Within HSE06, the MgCN2(110) surface (space group I-42d, no. 122) (thickness t = 15.8 Å) (remark: doubtful: the cells may differ in a second way, such as a distortion that only some of them made, so their differences needn't come from the stated change) is found to have a mean nearest-neighbour (NN) spacing of 1.414 angstrom and a z_max − z_min of the slab's atomic positions of 13.26 angstrom.
Within r2SCAN+D3(BJ)-ATM, the KAs2(010) surface (space group C2/m, no. 12) (thickness t = 10.9 Å) is found to have an ionization potential (IP) of 3.42 eV.
Within r2SCAN+SOC, the WAs2(010) surface (space group C2/m, no. 12) (thickness t = 9.9 Å) (remark: doubtful: it includes the strain energy of another functional's geometry) is found to have a surface energy of 1.38 J/m².
Ir substituting for Pt in LiLaPtSn (space group F-43m) (1 in 8) was studied in HSE06, where its calculated maximum gap around the Fermi energy equals 0.895 eV and its calculated HOMO-LUMO gap equals 0.000 eV.
Within rVV10, an ultrathin sheet of ordered BiSbS1.5Te1.5 (space group P2/m, no. 10) (1L) is found to have an ionization potential (IP) of 5.33 eV.
Within SG4, AgBiSF2 (space group Cmcm) (remark: doubtful: it includes the strain energy of another functional's geometry) is found to have a formation enthalpy of -1.27 eV atom⁻¹.
the LaCoAl(100) surface (space group P21/c, no. 14) (thickness t = 9.4 Å) was studied in PBEsol, where its density of states N(E) averaged over approximately EF ± 0.2 eV equals 0.862 states/eV per atom.
Pb substituting for Al (site 3 of 5) in Ga2Al5Sb7 (space group R3m) (6.67% Pb) was studied in LDA, where its calculated maximum gap around the Fermi energy equals 0.222 eV and its calculated HOMO-LUMO gap equals 0.000 eV.
Within HSEsol, the TiV3C2P2(11-20) surface (space group P3m1, no. 156) (thickness t = 7.6 Å) (remark: doubtful: it includes the strain energy of another functional's geometry) is found to have a surface energy of 2.96 J/m².
Within r2SCAN+D3(BJ), neutral interstitial Sn in SnZrGe2O7 (space group C2, no. 5) (33-atom simulation cell, with respect to the elemental phases) is found to have a formation energy E_f of 3.68 eV.
the CuZn2Al(100) surface (space group Pmmn, no. 59) (thickness t = 6.4 Å) was studied in r2SCAN, where its mean nearest-neighbour (NN) spacing equals 2.607 angstrom, its z_max − z_min of the slab's atomic positions equals 4.535 angstrom and its minimum atomic pair distance r_min equals 2.581 angstrom.
the Ti3AuAl2(100) surface (space group Cmmm, no. 65) (thickness t = 3.9 Å) was studied in PBEsol, where its vacuum work function equals 3.96 eV.
A neutral Sn vacancy (site 3 of 3) in Sn3PtS5Te3 (space group Cm, no. 8) (24-site supercell) was studied in HSE12, where its density of states N(E) averaged over approximately EF ± 0.4 eV equals 0.097 states/eV per atom.
Within PBEsol, the CsRbPdSe2(100) surface (space group Imm2, no. 44) (thickness t = 7.6 Å) is found to have a surface energy of 0.59 J/m².
Ba2AuO2Cl (space group R-3m, no. 166) was studied in r2SCAN, where its volume equals 26.0 Å3/atom.
Sc2In2S (space group R-3m, no. 166) was studied in r2SCAN, where its lattice parameter along the a axis equals 3.527 angstrom and its c-axis lattice parameter equals 31.45 angstrom.
Within PBEsol, Mo at the Nb position (site 2 of 2) in MgGeNb2O8 (space group Cm, no. 8) (site fraction 1/8) (remark: doubtful: two programs disagree under PBEsol) is found to have a largest atomic spin magnetic moment of 0.439 Bohr magnetons.
Se substituting for Br (4-fold site) in CsLi2Br3 (space group P-4m2) (1 in 24) was studied in PBEsol, where its energy of substitution equals 3.03 eV.
The (10-10) surface of Li2IrSi3 (space group P63/mmc) (4.3 Å film) was studied in r2SCAN (remark: doubtful), where its density of states N(E) averaged over approximately EF ± 0.2 eV equals 0.360 states/eV per atom.
Within LDA, a neutral Co-on-Cu antisite defect in CoCuO3 (space group R-3, no. 148) (40-site supercell) is found to have a density of states N(E) averaged over approximately EF ± 0.4 eV of 0.848 states/eV per atom, a net spin magnetization integrated over the cell of 0.010 Bohr magnetons and a largest atomic spin magnetic moment of 0.002 Bohr magnetons.
Within PBEsol, the CaAu2AgAl2(11-20) surface (space group P-3m1, no. 164) (thickness t = 4.4 Å) is found to have a surface energy of 1.12 J/m².
The (10-10) surface of Ni5Al (space group P-62m) (14.9 Å film) was studied in PBEsol, where its vacuum work function equals 4.70 eV.
Zn4PS2Cl (space group I4/mmm, no. 139) was studied in SevenNet-0 (machine-learned potential), where its single-crystal elastic constant C11 equals -374.9 GPa, its single-crystal elastic constant C12 equals 571.7 GPa, its single-crystal elastic constant C13 equals 36.47 GPa, its single-crystal elastic constant C33 equals 58.77 GPa, its single-crystal elastic constant C44 equals 26.58 GPa and its maximum zone-centre phonon frequency ω_max of the modelled cell equals 300.2 cm⁻¹.
Within r2SCAN, the InAl2B2As5(010) surface (space group Cm, no. 8) (thickness t = 7.5 Å) is found to have an ionization potential (IP) of 5.42 eV.